Calculated properties

A pair made of oxygen-site fluorine and an oxygen self-interstitial in hafnium zirconate (HfZrO4) in Pc (modeled as an ordered alloy) was studied in PBE0 (remark: F_O–O_i(-1) has rearranged away from the named sites), where its binding energy for F_O^{•} + O_i′′ → (F_O–O_i)′ (energy released on pairing) equals 0.99 eV.
Mn on Ga's site next to interstitial N in wurtzite GaN in P63mc was studied in HSE06, where its binding energy for Fermi level at the valence band maximum (energy released on pairing) equals -0.23 eV, its binding energy for Fermi level in the middle of the gap (energy released on pairing) equals 1.66 eV, its binding energy for Fermi level at the conduction band minimum (energy released on pairing) equals 0.67 eV and its binding energy for neutral defects (energy released on pairing) equals 2.05 eV.